amorphous Al2O3 on bixbyite In2O3(001), O vacancy with 2 N in place of 2 O beside it (charge +4; 0.9 Å into the amorphous Al2O3 from the interface; nearest its centre are N at 0.9 Å, N at 1.1 Å and In at 2.3 Å) in a stack by PBEsol on HSE06 geometries (remark: atoms' shifts narrowly missed their lab check; one small model of the interface; includes a wider rearrangement of the stack; atoms move off their sites) => initial-state In 3d XPS shift produced by the defect at a single atomic site 3.9 Å from its center 1.61 eV, initial-state ΔBE(O 1s) due to the defect (single atom, 3rd highest ΔBE of 3 site types 4.0 Å from defect center) 0.29 eV, defect-induced ΔE_B(O 1s) (initial state, one atom 4.0 Å from the defect center, 2nd highest of 3 distinct values there) 0.53 eV, defect-induced O 1s BE shift without final-state effects (one atom 4.0 Å from the defect center, maximum signed value of the 3 site types there) 1.53 eV, initial-state Al 2p XPS shift produced by the defect at a single atomic site 4.0 Å from its center 0.73 eV, initial-state Al 2p XPS shift produced by the defect at a single atomic site 4.1 Å from its center 1.11 eV
reaction Rh(EtCp)(cod)* → Rh(EtCp)* + cod* on Rh(211) precovered with 7.9 NH per nm², 1.78 nm² cell, cod: 1,5-cyclooctadiene by harmonic transition-state theory on optB88-vdW//rev-vdW-DF2 (remark: the same calculation in rev-vdW-DF2 missed its lab check on clean surfaces' barriers; DFT didn't follow the whole path; may be too fast, as any rise to the separated fragments isn't counted) => log10 of the forward rate constant in s⁻¹ at 200 °C -4.8, log10 of the forward rate constant in s⁻¹ at 300 °C -1.6, log10 of the forward rate constant in s⁻¹ at 400 °C 0.7, log10 of the unblocked reaction probability per gas-surface encounter at 300 °C (no blocking by the layer) -10.1
reaction cyclo[C(CHCH2)CHCHCHCH]* → cyclo[C(CCH2)CHCHCHCH]* + H* on Ni-terminated δ-Ni2Si(100) (axes b < a < c) precovered with 15.3 Si per nm², supercell area of 1.05 nm² by RPBE//rev-vdW-DF2 (remark: not checked against measurements; the surface itself rearranges) => reaction energy at infinite separation of the adsorbed species 0.52 eV
clean Cu2O(111) slab, C atom (in CH3Al; bonded to 3 H and Al) of reacted AlMe3 (split into CH3Al (on O), CH3 (on O) and CH3CuO (with CuO from the slab, with no bond to the surface)), adsorbed at a surface density of 0.81 × 10¹⁴ per cm² by r2SCAN+rVV10 (remark: another termination may be more stable; the surface is metastable, as it has a lower form; includes a rearrangement of the slab; other products may be lower) => carbon–hydrogen bond length 1.09 angstrom, carbon–aluminum bond length 1.94 angstrom, height h above the top non-H atom of the adsorbate-free slab 2.7 angstrom
RuO2 in P42/mnm, cleavage on the (100) plane, rutile-type structure, cut between atomic planes 0.50 Å apart, with O outermost on both sides by r2SCAN+rVV10 on r2SCAN geometries (remark: not checked against measurements; alternating moments, which are left out, would lower it) => unrelaxed work of separation (both surfaces combined) 4.94 J/m², ideal cleavage strength (rigid separation, estimated at the opening where the r2SCAN stress peaks) 39.3 GPa
hydroxylated m-HfO2(-111) termination (per nm²: 2.3 terminal OH, 2.3 μ-OH, 2.3 H2O), C atom (in C12H33HfN4; bonded to 3 H and C; one of 4 alike) of reacted Hf(NEtMe)4 (turned into C12H33HfN4 (with H from the slab, on Hf and O)), adsorbed at a surface density of 0.76 × 10¹⁴ per cm² by r2SCAN+rVV10 (remark: other products may be lower) => carbon–hydrogen bond length 1.09 angstrom, r(C-C) 1.52 angstrom, height h above the top non-H atom of the adsorbate-free slab 4.8 angstrom
reaction HI* + O* → OH* + I* on Al/Cu-terminated θ-CuAl2(101) by optB88-vdW//rev-vdW-DF2 (remark: not checked against measurements) => reaction energy at infinite separation of the adsorbed species -0.83 eV
AlTi2C in P63/mmc, No. 194, migration of the He interstitial, [001] direction, where diffusivity is lowest by r2SCAN + harmonic transition-state theory (remark: not checked against measurements) => log10 diffusivity (m²/s, T = 100 °C) -60.2, log10 diffusivity (m²/s, T = 400 °C) -36.0, log10 diffusivity (m²/s, T = 800 °C) -24.8, activation energy for diffusion from the Arrhenius slope at 400 °C 4.02 eV, log₁₀ of the diffusivity prefactor in m²/s at 400 °C -5.9